Calculated properties

Task: estimate the r2SCAN on HSE06 geometries result for a complex of Al at the Ga position and F at an interstitial site in GaN (gallium(III) nitride) (charge 0, spin 1/2, about Cs symmetry, nucleus: Ga with 4 N at 1.88 to 1.95 Å, 1.88 Å from the atom with the most spin) (remark: this charge is never the stable one).
Answer: CQ(⁶⁹Ga) 18.3 MHz and Voronoi atomic spin population ρ -0.006 electrons